Task: estimate the DFT-HSE06 result for Sc3Sb2 (R-3m) (in the unit cell of Sc3Bi2).
Answer: minimum optical phonon frequency ω_min at the Γ point (imaginary modes negative) 26.48 cm^-1

Task: estimate the r²SCAN+rVV10 result for Hf4O (Pm-3m).
Answer: ΔHf -1.15 eV atom⁻¹